DFT results

Within HSE06+D3, MnO3Cl [#36] is found to have an atomic volume of 19.2 A^3/atom.